DFT results

With r2SCAN, we obtain for Ba2Mg6PdGa (R-3m) a 400–700 nm absorption cross section per volume of a sphere in water in the small-particle limit of 20 μm²/μm³ and a 700–1350 nm absorption cross section per volume of a sphere in water in the small-particle limit of 5.1 μm²/μm³.
With r2SCAN, we obtain for ScRuSn2 (I4/mmm, No. 139) a 400–700 nm absorption cross section per volume of a sphere in water in the small-particle limit of 12 μm²/μm³ and a 700–1350 nm absorption cross section per volume of a sphere in water in the small-particle limit of 4.3 μm²/μm³.
Calculations on Y2ScSe3 (Immm, No. 71) with r2SCAN yield a 400–700 nm absorption cross section per volume of a sphere in water in the small-particle limit of 48 μm²/μm³ and a 700–1350 nm absorption cross section per volume of a sphere in water in the small-particle limit of 7.8 μm²/μm³.
Calculations on Ti4Nb3Pt2 (P-3m1) with r2SCAN yield a 400–700 nm absorption cross section per volume of a sphere in water in the small-particle limit of 10 μm²/μm³ and a 700–1350 nm absorption cross section per volume of a sphere in water in the small-particle limit of 2.4 μm²/μm³.
With r2SCAN, we obtain for LaNiCuAl5 (Imm2, No. 44) a 400–700 nm absorption cross section per volume of a sphere in water in the small-particle limit of 12 μm²/μm³ and a 700–1350 nm absorption cross section per volume of a sphere in water in the small-particle limit of 4.4 μm²/μm³.
Calculations on Hf4Pd2In5 (P2/m, No. 10) with r2SCAN yield a 400–700 nm absorption cross section per volume of a sphere in water in the small-particle limit of 14 μm²/μm³ and a 700–1350 nm absorption cross section per volume of a sphere in water in the small-particle limit of 4.4 μm²/μm³.
With r2SCAN, we obtain for LaFeAl3 (Pm-3m, No. 221) a 400–700 nm absorption cross section per volume of a sphere in water in the small-particle limit of 11 μm²/μm³ and a 700–1350 nm absorption cross section per volume of a sphere in water in the small-particle limit of 4.4 μm²/μm³.
With r2SCAN, we obtain for Sr2YPtO6 (Fm-3m) a 400–700 nm absorption cross section per volume of a sphere in water in the small-particle limit of 2.8 μm²/μm³ and a 700–1350 nm absorption cross section per volume of a sphere in water in the small-particle limit of 2.1 μm²/μm³.
With r2SCAN, we obtain for LiYCu2P2 (P-3m1, No. 164) a 400–700 nm absorption cross section per volume of a sphere in water in the small-particle limit of 12 μm²/μm³ and a 700–1350 nm absorption cross section per volume of a sphere in water in the small-particle limit of 3.3 μm²/μm³.
Calculations on MgNi2Sn (P63/mmc) with r2SCAN yield a 400–700 nm absorption cross section per volume of a sphere in water in the small-particle limit of 15 μm²/μm³ and a 700–1350 nm absorption cross section per volume of a sphere in water in the small-particle limit of 11 μm²/μm³.
Calculations on Ag3Te (Pm-3m, No. 221) with r2SCAN yield a 400–700 nm absorption cross section per volume of a sphere in water in the small-particle limit of 13 μm²/μm³ and a 700–1350 nm absorption cross section per volume of a sphere in water in the small-particle limit of 11 μm²/μm³.
With r2SCAN, we obtain for VP3 (Imm2, No. 44) a 400–700 nm absorption cross section per volume of a sphere in water in the small-particle limit of 5.6 μm²/μm³ and a 700–1350 nm absorption cross section per volume of a sphere in water in the small-particle limit of 2.4 μm²/μm³.
Calculations on BaFe2C2 (I4/mmm) with r2SCAN yield a 400–700 nm absorption cross section per volume of a sphere in water in the small-particle limit of 22 μm²/μm³ and a 700–1350 nm absorption cross section per volume of a sphere in water in the small-particle limit of 6.4 μm²/μm³.
Calculations on PdPt3Te8 (C2/m) with r²SCAN+rVV10 yield a 400–700 nm absorption cross section per volume of a sphere in water in the small-particle limit of 15 μm²/μm³ and a 700–1350 nm absorption cross section per volume of a sphere in water in the small-particle limit of 3.9 μm²/μm³.
With r2SCAN, we obtain for alpha-PdSn2 a 400–700 nm absorption cross section per volume of a sphere in water in the small-particle limit of 11 μm²/μm³ and a 700–1350 nm absorption cross section per volume of a sphere in water in the small-particle limit of 4.1 μm²/μm³.
Calculations on LuPdAl (P-62m, No. 189) with r2SCAN yield a 400–700 nm absorption cross section per volume of a sphere in water in the small-particle limit of 20 μm²/μm³ and a 700–1350 nm absorption cross section per volume of a sphere in water in the small-particle limit of 6.4 μm²/μm³.
With r²SCAN+rVV10, we obtain for Dy6FeSb2 (P-62m) a 400–700 nm absorption cross section per volume of a sphere in water in the small-particle limit of 17 μm²/μm³ and a 700–1350 nm absorption cross section per volume of a sphere in water in the small-particle limit of 6.9 μm²/μm³.
With r2SCAN, we obtain for Y12Ni5Sn (Immm, No. 71) a 400–700 nm absorption cross section per volume of a sphere in water in the small-particle limit of 17 μm²/μm³ and a 700–1350 nm absorption cross section per volume of a sphere in water in the small-particle limit of 5.5 μm²/μm³.
With r2SCAN, we obtain for VMn5Ga2 (I4/mmm, No. 139) a 400–700 nm absorption cross section per volume of a sphere in water in the small-particle limit of 15 μm²/μm³ and a 700–1350 nm absorption cross section per volume of a sphere in water in the small-particle limit of 4.6 μm²/μm³.
Calculations on Y2Ni3AlGe4 (P-4m2) with r2SCAN yield a 400–700 nm absorption cross section per volume of a sphere in water in the small-particle limit of 15 μm²/μm³ and a 700–1350 nm absorption cross section per volume of a sphere in water in the small-particle limit of 7.5 μm²/μm³.
With r2SCAN, we obtain for V2MoRh (P4/mmm, No. 123) a 400–700 nm absorption cross section per volume of a sphere in water in the small-particle limit of 9.3 μm²/μm³ and a 700–1350 nm absorption cross section per volume of a sphere in water in the small-particle limit of 2.5 μm²/μm³.
With r2SCAN, we obtain for Ru5Si3 (Pbam, No. 55) a 400–700 nm absorption cross section per volume of a sphere in water in the small-particle limit of 11 μm²/μm³ and a 700–1350 nm absorption cross section per volume of a sphere in water in the small-particle limit of 4.1 μm²/μm³.
Calculations on SrPt5Ga2 (Immm, No. 71) with r2SCAN yield a 400–700 nm absorption cross section per volume of a sphere in water in the small-particle limit of 14 μm²/μm³ and a 700–1350 nm absorption cross section per volume of a sphere in water in the small-particle limit of 5.1 μm²/μm³.
Calculations on Sr2Mg2Pt (C2/c) with r2SCAN yield a 400–700 nm absorption cross section per volume of a sphere in water in the small-particle limit of 36 μm²/μm³ and a 700–1350 nm absorption cross section per volume of a sphere in water in the small-particle limit of 6.0 μm²/μm³.
Calculations on Ba3PtAu (C2/m, No. 12) with r2SCAN yield a 400–700 nm absorption cross section per volume of a sphere in water in the small-particle limit of 26 μm²/μm³ and a 700–1350 nm absorption cross section per volume of a sphere in water in the small-particle limit of 11 μm²/μm³.
With r²SCAN+rVV10, we obtain for NiPdTaTe3 (P21/m, No. 11) a 400–700 nm absorption cross section per volume of a sphere in water in the small-particle limit of 12 μm²/μm³ and a 700–1350 nm absorption cross section per volume of a sphere in water in the small-particle limit of 5.5 μm²/μm³.
With r2SCAN, we obtain for Hf2FeCo3 (R-3m) a 400–700 nm absorption cross section per volume of a sphere in water in the small-particle limit of 11 μm²/μm³ and a 700–1350 nm absorption cross section per volume of a sphere in water in the small-particle limit of 3.5 μm²/μm³.
With r²SCAN+rVV10, we obtain for SrCa2InO (P4/mmm, No. 123) a 400–700 nm absorption cross section per volume of a sphere in water in the small-particle limit of 16 μm²/μm³ and a 700–1350 nm absorption cross section per volume of a sphere in water in the small-particle limit of 15 μm²/μm³.
With r2SCAN, we obtain for Ta4AuSiC2 (P-6m2, No. 187) a 400–700 nm absorption cross section per volume of a sphere in water in the small-particle limit of 13 μm²/μm³ and a 700–1350 nm absorption cross section per volume of a sphere in water in the small-particle limit of 3.7 μm²/μm³.
With r2SCAN, we obtain for Ag2Ga5Al4 (C2/m, No. 12) a 400–700 nm absorption cross section per volume of a sphere in water in the small-particle limit of 3.9 μm²/μm³ and a 700–1350 nm absorption cross section per volume of a sphere in water in the small-particle limit of 1.1 μm²/μm³.
Calculations on BaZn2 (C2/c, No. 15) with r2SCAN yield a 400–700 nm absorption cross section per volume of a sphere in water in the small-particle limit of 17 μm²/μm³ and a 700–1350 nm absorption cross section per volume of a sphere in water in the small-particle limit of 7.0 μm²/μm³.
With r2SCAN, we obtain for Y4CoIn3 (P4/mmm, No. 123) a 400–700 nm absorption cross section per volume of a sphere in water in the small-particle limit of 14 μm²/μm³ and a 700–1350 nm absorption cross section per volume of a sphere in water in the small-particle limit of 5.6 μm²/μm³.